At the AM05 level, a neutral H interstitial in ZrTa2C3 in P-3m1 (36-atom cell, from the pure elements) (remark: doubtful: it includes the strain energy of another functional's geometry) shows a defect formation enthalpy ΔH_f of 0.83 eV.
According to PW91, a 2D sheet of WNbTe3S (remark: doubtful) has an electron work function of 4.68 eV.
According to PBE+D3(BJ), a 2D sheet of 3R-MoSSe in R3m (2 layers thick) has an avg. NN distance r_NN of 2.446 angstrom, a vertical distance between the top and bottom atoms of 9.407 angstrom and a mean interlayer spacing ⟨d⟩ of 6.164 angstrom.
According to RPBE+D3, a 2D sheet of antimony telluride in R-3m (3 layers thick) has a calculated bandgap of 0.28 eV. In experiments on bulk Sb2Te3 (rhombohedral, R-3m), the band gap is 0.3 eV.
At the rSCAN level, the (001) surface of orthorhombic SrSnO3 in Pnma (11.6 Å film) (remark: doubtful: it includes the strain energy of another functional's geometry) shows an E_surf of 1.44 J m-2.
According to revPBE, silver indium telluride(11-20) surface in R3m (8.8 Å slab) has a conduction band minimum below the vacuum level of 4.11 eV.
According to PET-OMat-S+D3(BJ) (machine-learned potential), a 2D sheet of CIPSe in P-31c (1 ML) has a formation energy of -0.11 eV/atom.
At the PBEsol level, Sr2TiSnO6 in I4/m (remark: doubtful: the cell and its end members may not have kept one structure) shows a ΔH_mix relative to SrTiO3 (I4/mcm) and SrSnO3 (I4/mcm) of 4.632 meV per atom.